Sr2TiTaO6 (space group I4/m)
functional: MACE-MPA-0 (machine-learned potential)
remark: without LO-TO splitting
top zone-centre optical mode: 725 cm^-1